DFT (PBEsol) gives ordered Cd$_{0.5}$Zn$_{0.5}$S (space group P$\bar{4}$m2) a cell volume per atom of 22 Å³/atom. MACE-MPA-0 (machine-learned potential) predicts that CuCr$_2$V$_6$Ti$_6$ (space group Fmmm) has a cell volume per atom of 14 Å³/atom. r2SCAN+rVV10 gives PdGeS$_3$ (space group Cmc2$_1$) a cell volume per atom of 21 Å³/atom. DFT (PBEsol) gives Al$_2$CuNiRu (space group I4mm) a cell volume per atom of 12 Å³/atom. DFT-LDA gives ZrCoNiIn (space group F-43m) (remark: doubtful) a cell volume per atom of 15 Å³/atom. DFT (PBEsol) gives SrYZn2Ga2 (space group P-3m1) a cell volume per atom of 22 Å³/atom. DFT (PBEsol) predicts that Pb3Sn2S3Te2 (space group Cm) has a cell volume per atom of 28 Å³/atom. r2SCAN meta-GGA predicts that V$_2$Ta$_2$Si$_4$AsP$_3$ (space group I4mm) has a cell volume per atom of 14 Å³/atom. r2SCAN meta-GGA gives AuPd$_8$ (space group C2/m) a cell volume per atom of 15 Å³/atom. PET-OMAD-S (machine-learned potential) predicts that Sc2HfCu (space group P4/mmm) has a cell volume per atom of 19 Å³/atom. DFT (PBEsol) gives MoRbCl$_6$ (space group R$\bar{3}$m) a cell volume per atom of 27 Å³/atom. vdW-DF2 gives CaMgB8 (space group Pmn21) a cell volume per atom of 10 Å³/atom.